- bare monoclinic HfO2(-111), F atom (bonded to Hf of the surface) of reacted TaF5 (split into F4Ta (on Hf and O) and F (on Hf)), coverage 0.76 per nm²: HSE06 ΔSCF on r²SCAN+rVV10 geometries (remark: its lab check passed, but had no case like this; other products may be lower) BE(F 1s) relative to E_vac of the surface prior to adsorption (single-line experimental calibration) 689.10 eV
- AlN(0001) surface with three F atoms per four surface Al atoms, surface F atom (bonded to Al; accepting an H bond from Br; 0.1 Å below the adsorbate-free surface's top heavy atom) beside intact adsorbed HBr, coverage 1.00 per nm²: PBEsol ΔSCF on r²SCAN+rVV10 geometries (remark: its lab check passed, but had no case like this; the slab has an unscreened polarization field; the slab's own field lowers the top's lines by roughly 0.55 eV against the substrate's; at best metastable, as a reacted form is lower; a bond of the surface opens) BE(F 1s) relative to E_vac of the surface prior to adsorption (single-line experimental calibration) 691.35 eV